Computed values

Formula & Symmetry & System & Theory & Remark & Result \\
\hline
monoclinic Li2CdCoN2 & Cm, No. 8 & - & PBEsol+DMFT & - & calculated band gap 0.0 eV \\
CuB2C8N8 (copper(II) tetracyanoborate) & - & neutral vacant carbon site (VC) (site 1 of 3) in a sheet, 19-atom cell & r2SCAN+D4 & doubtful & ionization energy 7.9 eV \\